Calculated properties

According to r²SCAN+rVV10, Bi<sub>6</sub>MnTe<sub>10</sub> [R-3m] has a net magnetization of 0.10 T.

According to r²SCAN, CoRuTe4 [P21/c] has a formation energy per atom of -0.2 eV atom⁻¹.

According to r²SCAN+rVV10, Cs<sub>2</sub>Ag<sub>2</sub>NpTe<sub>4</sub> [C2/m] has an EFG tensor eigenvalue V<sub>zz</sub> for Cs of -4.84 ×10²¹ V/m², a η of the EFG at Cs of 0.09, an abs(C<sub>Q</sub>) for Cs of 0.401 MHz, a max. NQR freq. (Cs) of 0.086 MHz, an EFG tensor eigenvalue V<sub>zz</sub> for Ag of -1.03 ×10²¹ V/m² and a η of the EFG at Ag of 0.39.

According to HSE, Ba<sub>2</sub>LaVO<sub>6</sub> [Fm-3m] has a computed minimum direct band gap of 2.97 eV and a computed SOC-corrected band gap of 2.92 eV.